With rev-vdW-DF2, we obtain for SiHI₃* on Si-terminated t-WSi₂(112) (remark: this method missed its lab check on binding energies; a pose with a barely broken bond is lower; some starts fell apart, so it may be short-lived) a harmonic free energy of adsorption at 10 Pa and 200 °C of 0.63 eV, a harmonic free energy of adsorption at 10 Pa and 300 °C of 0.89 eV and a harmonic free energy of adsorption at 10 Pa and 400 °C of 1.16 eV. With ωB97M-V//ωB97X-D3(BJ), we obtain for the reaction CF₃CHFCHF₂(g) + e⁻ → CHF₂CHCF₃⁻(g) + F(g) (parent molecule: 1,1,1,2,3,3-hexafluoropropane) (remark: not checked against measurements) a thermochemical reaction threshold ΔE(0 K) of 2.26 eV. Calculations on the aqueous cleavage of the Zn-O bond of Zn(OH)(H2O)2-OGa(OH)2(H2O) (a cluster model of an oxide of In, Ga, Zn or Sn, such as IGZO or ITO) by H2O2 (keeping its O-O bond) (3 added explicit waters, c(etchant) = 1 mol/L, via initial addition of the new group to the metal) with r2SCAN-D4/SMD//B3LYP-D4 (remark: this method missed its lab check; the change with temperature is unreliable; the metal has fewer neighbors than in many solids, so may react far more easily than its film; the metal may hold too few waters; ωB97M-V's barriers on metals are below measured ones; forms with a further bridge, which can be much lower, were left out) yield a log10 of the per-bond transition state theory rate in s⁻¹ at 80 °C in 1 M etchant of 10.4. With r2SCAN+rVV10 on rescaled rev-vdW-DF2 geometries, we obtain for a layer of atomic F on the Ni/Si-terminated NiSi(111) surface (axes b < a < c, 5.2 F atoms/nm²) (remark: the same calculation in rev-vdW-DF2 missed its lab check on pure metals) a mean adsorption energy per F atom (F taken from gaseous HF minus ½ H2, negative if exothermic) of -1.78 eV. With HSE06, we obtain for Ce_Hf in monoclinic HfO₂ (remark: this charge state isn't settled) a nearest-neighbour Ce–O distance, charge state +2 of 2.11 Å, an off-center displacement of Ce (charge state +2) of 0.20 Å, a nearest-neighbour Ce–O distance, charge state 0 of 2.13 Å, an off-center displacement of Ce (charge state 0) of 0.06 Å, a nearest-neighbour Ce–O distance, charge state -1 of 2.21 Å and an off-center displacement of Ce (charge state -1) of 0.09 Å. Calculations on interstitial F in diamond-cubic Ge (Fd-3m) (at the measured lattice, charge +1, atom: F with 2 Ge at 1.90 Å, part of the defect) with PBEsol ΔSCF on r2SCAN geometries (remark: such values missed their lab check, which had only other elements; one k-point can split like atoms by about 0.3 eV) yield a F 1s core-level binding energy shift relative to interstitial F in charge state -1 of 3.54 eV. Calculations on Au impurity at the Σ5 (310)[001] symmetric tilt grain boundary in face-centered cubic Cu (1 solute atom per 0.81 nm²) with r2SCAN (remark: only its sign was checked against measurements) yield a solute-induced change in the work of separation per solute atom in the Rice-Wang model, lowest-energy site on either fracture surface (negative = embrittling) of 0.03 eV and a segregation-induced change in ideal work of fracture per unit area, solute at its most stable site on either fracture surface of 0.01 J m-2. Calculations on MoCl₃* → MoCl₂* + Cl* on the Si-terminated Mo₅Si₃(110) surface with RPBE//rev-vdW-DF2 yield a forward activation barrier from the adsorbed reactant of 0.66 eV. With TASK, we obtain for a missing Si atom close to the SiO₂/Si(110) heterointerface (8.6 Å deep on the Si side of interface 1, 4 Si bonds at the site) (remark: one site in one model; shallow levels aren't counted) a stable defect charge at EF − EV = 0, with EV that of Si of 0.00 e and a stable defect charge at the n-type limit of the Si gap (EF = E_CBM) of -2 e. With r2SCAN-D4//ωB97X-D3(BJ), we obtain for the process HfCl₄(NH₃)(g) + e⁻ → HfCl₃(NH₃)(g) + Cl⁺(g) + 2e⁻ (remark: not checked against measurements) a thermochemical reaction threshold ΔE(0 K) of 18.20 eV. Calculations on a C atom (in C2H4O2; bonded to 2 O and C, and to Ge of the surface) of reacted acetic acid (inserted into a surface Ge-Si bond) on dimerized (100) face of Si₀.₅Ge₀.₅, each dimer carrying OH on its silicon atom and H on its germanium atom, with the OH groups zigzagging from side to side along the row (adsorbed at a surface density of 0.82 × 10¹⁴ per cm²) with r2SCAN on r2SCAN+rVV10 geometries (remark: one random arrangement of the alloy; other products may be lower) yield a ground-state q_Bader(C) of 0.79 e, a final-state partial charge on C from Bader analysis, including the charge of the core hole of -0.08 e and a screening electrons gained by the adsorbate with the core hole (Bader count, which overstates charge transfer) of 0.52. With rev-vdW-DF2, we obtain for CH3C(CH3)NH adsorbed on Rh(111) a closest C(ads)–Rh(surf) contact of 2.10 Å, a closest N(ads)–Rh(surf) contact of 2.07 Å, an internal C-C bond length of the adsorbate of 1.52 Å and a d_C–N of the adsorbed species of 1.45 Å. With scalar-relativistic r2SCAN, we obtain for the isolated neutral P–Hg diatomic system (lowest state found, φ defined by V(r) = (Z_1Z_2e²/4πε_0r)φ(r)) (remark: not checked against measurements) a screening function Φ(R = 1.2 Å) of 0.00391, a screening function Φ(R = 1.3 Å) of 0.00275, a screening function Φ(R = 1.4 Å) of 0.00193, a screening function Φ(R = 1.5 Å) of 0.00133, a screening function Φ(R = 1.6 Å) of 0.000906 and a screening function Φ(R = 1.8 Å) of 0.000388. Calculations on a Zn atom (neighbours O at 1.89, 1.99, 2.03 and 2.12 Å; nearest metal Ga at 2.61 Å; 2.71 Å from the defect) at interstitial H (charge 0; as H on metal; nearest metals Zn at 1.7 Å, In at 2.4 Å, Zn at 2.7 Å, Zn at 3.0 Å and Zn at 3.8 Å) in InGaZnO₄ in a low-density amorphous state at 5.53 g/cm³ with HSE06 on r2SCAN geometries (remark: a learned potential made the glass; the structure isn't a minimum in HSE06; the isotropic part lacks core polarization; this form is never the stable one in HSE06) yield a contact hyperfine coupling to the Zn-67 nucleus of -10.6 MHz, a principal ⁶⁷Zn HFCC (smallest in magnitude) of -10.0 MHz, a ⁶⁷Zn hyperfine principal value (intermediate in magnitude) of -10.7 MHz and a largest-magnitude principal value of the ⁶⁷Zn hyperfine tensor of -11.1 MHz. Calculations on CH₃CHCH(ads) → CH₃CCH(ads) + H(ads) on the Mo(110) surface with harmonic transition-state theory on r2SCAN+rVV10//rev-vdW-DF2 (remark: the same calculation in rev-vdW-DF2 missed its lab check on barriers; no saddle, as the path falls straight to the products) yield a log10 of the backward rate constant in site⁻¹ s⁻¹ at 300 °C and unit coverages of 1.2. Calculations on hydroxylated β-Ga₂O₃(010) (terminal OH: 5.8 nm⁻², bridging OH: 5.8 nm⁻²) after 5.8 OH → Br substitutions per nm² (cell area 1.37 nm²) with r2SCAN+rVV10 (remark: from a provisional projection) yield a mean ICOHP per Br-Ga bond, added Br with 1 Ga neighbors of -5.64 eV and a mean ICOBI per Br–Ga bond, added Br with 1 Ga neighbours of 0.78.